Simulation summary

Crystal & Symmetry & System & Theory & Remark & Surface energy [J/m2] \\
\hline
Be2Ge3O8 & Pmn21 & (001) surface & DFT (r2SCAN) & perhaps lowered by a distortion & 1.36 \\
PdSn2O6 & P42/mnm & (100) surface & DFT (r2SCAN) & - & 1.53 \\
Ag2SiTe3 & Cc & (0 1 0) face & r²SCAN+rVV10 & - & 0.46 \\
K2H & P-3m1 & (0001) surface & DFT (r2SCAN) & - & 0.26 \\
Y2ZrB6 & P6/mmm & (0001) face & DFT (r2SCAN) & - & 2.81 \\
Nb3SiO6F6 & Im-3m & (1 0 0) face & DFT (r2SCAN) & - & 0.64 \\
Cs2S2O5 & P21/m & (1 0 0) face & r²SCAN+rVV10 & - & 0.24 \\
VReS4 & Pbcm & (0 0 1) face & r²SCAN+rVV10 & - & 0.19 \\